Computed values

crystal & case & method & Ti-O distance (bond to the leaving group) [Å] & magnitude of the imaginary frequency [cm-1] \\
\hline
second transition state for aqueous H$_{2}$O$_{2}$ (O-O bond retained) cleaving the Ti-O bond of the TiO$_{2}$ model cluster Ti(OH)$_{3}$-OTi(OH)$_{3}$ & 3 further explicit waters, etchant at 1 mol/L, a path on which the metal first binds the new group; at this point: H transfer & B3LYP-D4/C-PCM & 1.805 & 646 \\